[rev-vdW-DF2] the reaction CH2CH* + O* → C2H2* + OH* on Ru(0001) (remark: this method missed its lab check): activation energy relative to the separately adsorbed reactants = 1.34 eV
[r²SCAN+rVV10//rev-vdW-DF2] reaction CHCC* + O* → CCC* + OH* on the Mo(111) surface (remark: the same calculation in rev-vdW-DF2 missed its lab check): activation energy relative to the separately adsorbed reactants = 1.77 eV
[optB88-vdW//rev-vdW-DF2] the reaction Ti(N(CH3)2)2Cl2* + Al(CH3)2* → Ti(N(CH3)2)2Cl* + Al(CH3)2Cl* on Al-terminated γ-TiAl(110) (remark: the same calculation in rev-vdW-DF2 missed its lab check): activation energy relative to the separately adsorbed reactants = 0.54 eV
[optB88-vdW//rev-vdW-DF2] reaction Rh(Cp)* + O* → Rh* + cyclo[CH(O)CHCHCHCH]* on Rh(111) (remark: the same calculation in rev-vdW-DF2 missed its lab check; the saddle is only one stage's, and another may be higher; DFT didn't follow the whole path): activation energy relative to the separately adsorbed reactants = 2.24 eV
[rev-vdW-DF2] reaction IrF6* + Si* → IrF5* + SiF* on the Ir(211) surface (remark: this method missed its lab check): activation energy relative to the separately adsorbed reactants = 0.32 eV
[optB88-vdW//rev-vdW-DF2] elementary step cyclo[C(O)CH2CHCHCHCH2CH2CH]* + O* -> cyclo[C(O)CH2CHCHCHCHCH2CH]* + OH* on the Cu(111) surface (remark: the same calculation in rev-vdW-DF2 missed its lab check): activation energy relative to the separately adsorbed reactants = 0.55 eV
[rev-vdW-DF2] surface step RuHCl(CO)3* + H* ⟶ RuCl(CO)3* + H2* on RuAl(100) terminated by Al (remark: this method missed its lab check): activation energy relative to the separately adsorbed reactants = 1.09 eV
[r²SCAN+rVV10//rev-vdW-DF2] reaction step from AlH3Br* and WBr4* to WHBr4* and AlH2Br* on the W(110) facet (remark: the same calculation in rev-vdW-DF2 missed its lab check; the path may rise further; only an estimate, as no saddle converged; a reactant or product has no intact minimum): activation energy relative to the separately adsorbed reactants = 0.68 eV
[r²SCAN+rVV10//rev-vdW-DF2] step Si2H6* + Br* → SiH3SiH2* + HBr* on the Si-terminated (111) facet of the C54 phase of TiSi2 (remark: the same calculation in rev-vdW-DF2 missed its lab check): activation energy relative to the separately adsorbed reactants = 1.09 eV
[r²SCAN+rVV10//rev-vdW-DF2] reaction RhCl(CO)2* + AlCl3* → AlCl4* + Rh(CO)2* on the Al/Rh-terminated RhAl(110) surface (remark: the same calculation in rev-vdW-DF2 missed its lab check; a lower path, on which other bonds change too, may exist; only an estimate, as no saddle converged): activation energy relative to the separately adsorbed reactants = 0.30 eV